According to HSEsol, rhombohedral Ga2Mg3O6 [R3m, rhombohedral] has an electron effective mass m* of 0.31 m_0. At the HSE03 level, tetragonal Hg3Mn2Hf [P4/mmm, tetragonal] shows a density of electronic states g(E) within roughly 0.4 eV on either side of the Fermi level of 0.494 states/eV per atom and a max. atomic spin moment ms of 4.607 μB. At the r2SCAN meta-GGA level, orthorhombic NiPtCoSi3 [Pmm2, orthorhombic] (under uniaxial strain of -3.6% in the [100] direction) shows a maximum first-shell Si–neighbour separation r_max of 3.215 Å and a mean lateral strain ε_lat of 1.837 %. At the r2SCAN+D3(BJ) level, orthorhombic Li4BaP2 [Cmmm, orthorhombic] shows a mass per unit volume of 2.643 g cm⁻³, a mean nearest-neighbour distance of 2.500 Å, a lattice parameter a of 4.281 Å, a cell parameter along the b axis of 15.51 Å, a cell length c of 4.297 Å and an average of the 16 shortest interatomic distances from the Ba site of 3.620 Å.